compound & space group & case & method & remark & CQ(⁶⁷Zn) [MHz] & spin density integrated over the atom's Voronoi cell [electrons] \\
\hline
B4 zinc oxide & - & (V_{Zn} + Ag_{Zn}) complex, charge +1, spin 1, about C1 symmetry, nucleus: Zn with 4 O at 1.94 to 2.02 Å, 3.97 Å from the atom with the most spin & r2SCAN on HSE06 geometries & the ground state is unsure & 14.1 & 0.013 \\
cubic indium oxide & - & (Zn_{In} + Mg_{In}) complex, charge -1, spin 1/2, on the In site with 6 O at a mean 2.18 Å and the In site with 6 O at a mean 2.19 Å, about C1 symmetry, nucleus: Zn with 5 O at 2.01 to 2.24 Å, part of the defect, 2.67 Å from the atom with the most spin & PBEsol on HSE06 geometries & this charge is never the stable one & 17.1 & 0.017 \\
monoclinic IGZO (InGaZnO₄) & P2/m & (Fᵢ + Li_{Zn}) complex, Ga and Zn ordered in rows, charge -1, spin 1/2, about C1 symmetry, nucleus: Zn with 5 O at 1.97 to 2.12 Å, 2.12 Å from the atom with the most spin & r2SCAN on HSE06 geometries & - & 11.3 & 0.006 \\